NbPt₂ (Immm, orthorhombic) was studied in PBEsol (remark: without LO-TO splitting), where its highest-frequency Γ mode without LO–TO splitting equals 199 cm⁻¹.
Within MACE-MPA-0 (machine-learned potential), CaCuN (P4₂/mmc, tetragonal) (remark: without LO-TO splitting) is found to have a highest-frequency Γ mode without LO–TO splitting of 651 cm⁻¹.
WPt (Pmma, orthorhombic) was studied in PET-OMAD-S (machine-learned potential) (remark: without LO-TO splitting), where its highest-frequency Γ mode without LO–TO splitting equals 177 cm⁻¹.
Co4NiAu (P4/mmm) was studied in HSE06 (remark: doubtful: the run may have ended in a false, metastable or unconverged electronic or spin state; without LO-TO splitting), where its highest-frequency Γ mode without LO–TO splitting equals 269 cm⁻¹.
ordered Sc₀.₅Ga₀.₅N (P2/m, monoclinic) (+1.2% (100) biaxial strain) was studied in PET-OMAD-S (machine-learned potential) (remark: without LO-TO splitting), where its highest-frequency Γ mode without LO–TO splitting equals 692 cm⁻¹.
Within PBEsol, ordered InP₀.₈Sb₀.₂ (I4̄m2, tetragonal) (-3% (001) biaxial strain) (remark: without LO-TO splitting) is found to have a highest-frequency Γ mode without LO–TO splitting of 331 cm⁻¹.
SiGe₄C (P3m1, trigonal) was studied in PBEsol (remark: without LO-TO splitting), where its highest-frequency Γ mode without LO–TO splitting equals 633 cm⁻¹.
Within HSE06, Cu₂Si (Fm3̄m, cubic) (remark: without LO-TO splitting) is found to have a highest-frequency Γ mode without LO–TO splitting of 315 cm⁻¹.
Within PET-OMat-S (machine-learned potential), RbCO3 (R-3c) (-3.6% biaxial strain in the (11-20) plane, other dimensions held) (remark: doubtful: the result may have an error that comes from the set-up or the analysis; without LO-TO splitting) is found to have a highest-frequency Γ mode without LO–TO splitting of 1380 cm⁻¹.
HgZn₂Te₃ (P3m1, trigonal) was studied in HSE06 (remark: without LO-TO splitting), where its highest-frequency Γ mode without LO–TO splitting equals 184 cm⁻¹.
Within r2SCAN, Cr5Al4Si (P4/mmm) (remark: without LO-TO splitting) is found to have a highest-frequency Γ mode without LO–TO splitting of 335 cm⁻¹.
Within PET-MAD-S 1.6 (machine-learned potential), MgCuTeF (P4/nmm, tetragonal) (remark: without LO-TO splitting) is found to have a highest-frequency Γ mode without LO–TO splitting of 316 cm⁻¹.